Within r2SCAN, an O atom (of a hydroxyl; neighbours Ga at 1.92 Å (which has 4 O), In at 2.22 Å (6 O); H at 0.975 Å; 0.97 Å from the defect) at interstitial H (charge -1; as a hydroxyl; nearest metals Ga at 2.4 Å, Zn at 2.7 Å, In at 2.7 Å, Ga at 2.9 Å and Ga at 3.0 Å) in InGaZnO4 (amorphous) (remark: such values missed their lab check; a learned potential made the glass; metals trap two of the electrons, and in HSE06 such forms are almost never as stable as charge +1; includes a lasting rearrangement of the glass; the sign means little, as η is near 1) is found to have a nuclear quadrupole coupling constant C_Q of ¹⁷O of -5.71 MHz and an electric-field-gradient (EFG) asymmetry η of 0.88.
A Cl atom (bonded to Ta; Cl-Ta 2.26 Å) of intact adsorbed TaCl5 on (101)-oriented α-cristobalite SiO2 with surface concentrations of 2.4 × 10¹⁴ OSi(CH3)3/cm² and 2.4 × 10¹⁴ OH/cm² (coverage 0.61 per nm²) was studied in PBEsol ΔSCF on r2SCAN+rVV10 geometries (remark: not checked against measurements; one of several forms of this termination), where its Cl 2p3/2 BE relative to that of Cl bound to Ta in TaCl5 vapor (2.27 Å from the adjacent heavy atom) equals -1.64 eV.